| Crystal | Space group | Case | Functional | Result |
|---|---|---|---|---|
| tetragonal Be$_4$Cu$_2$SiO$_8$ | P4$_2$/mcm | - | r2SCAN+U | cell volume per atom 9 Å³ per atom |
| Sc3ZrC3O | R-3m | - | r²SCAN | shear modulus 76 GPa; Young's modulus of elasticity 191 GPa |
| rhombohedral CH$_3$NH$_3$Na$_2$InSi(BF$_4$)$_2$F$_6$ | R3m | - | r2SCAN+rVV10 | cell volume per atom 12 Å³ per atom |
| monoclinic InCsSb$_4$ | C2/c | - | r2SCAN+rVV10 | cell volume per atom 40 Å³ per atom |
| cubic Hf$_2$MnS$_4$ | Fd$\bar{3}$m | - | r²SCAN | cell volume per atom 21 Å³ per atom |
| orthorhombic ZnMgGeO$_4$ | Imma | - | HSE06 | m*$_{DOS}$,e (HSE06) 0.30 m₀; HSE06 Fermi surface complexity factor for electrons 1; effective mass m* of electrons along the axis of smallest mass from the HSE06 hybrid functional 0.30 m₀; effective mass m* of electrons along the axis of largest mass from the HSE06 hybrid functional 0.32 m₀; smallest HSE06-calculated vertical energy difference between the electron band and the next band near the CB edge 2.3 eV; assured N$_v$*K* for electrons (HSE06) 1 |
| tetragonal YNaF$_4$ | P4/nbm | temperature: 300 | Boltzmann equation in PET-MAD, on a structure that the potential relaxed and DFT didn't | relative weight of the Wigner coherence term in κ$_{lat}$ at 300 K (BTE with an ML interatomic potential) 15.00 %; τ$_{4ph}$⁻¹/τ$_{tot}$⁻¹ for heat-carrying phonons at T = 300 K (machine-learned potential, Boltzmann equation) 17.0 %; phonon mean free path at 50% cumulative lattice thermal conductivity at 300 K (BTE, machine-learning potential) 4.9 nm; a-axis lattice thermal conductivity at 300 K (BTE, machine-learned potential) 4.21 W/mK; MLIP-based phonon thermal conductivity in the b direction at 300 K from Boltzmann transport theory 4.21 W/mK; c-axis lattice thermal conductivity at 300 K from the Boltzmann transport equation with a machine-learned potential 1.48 W/mK |
| Ra2Pt2Ag | Immm | - | anisotropic Eliashberg theory in r2SCAN | superconducting transition temperature from anisotropic Eliashberg theory with the r2SCAN functional 0.0 K |
| tetragonal Y$_4$AsSe$_3$(110) surface | P4/mmm | - | r²SCAN | surface energy 0.6 J/m^2 |
| hexagonal GaHf$_3$Sc$_2$Sb$_3$ | P6$_3$/mcm | - | r2SCAN+rVV10 | formation enthalpy -0.8 eV atom⁻¹ |
| monoclinic MgSi(10$\bar{2}$) surface | P2$_1$/m | - | r²SCAN | WF 3.1 eV |
| hexagonal PtRu$_4$Re$_3$ | P$\bar{6}$m2 | - | r²SCAN | cell volume per atom 14 Å³ per atom |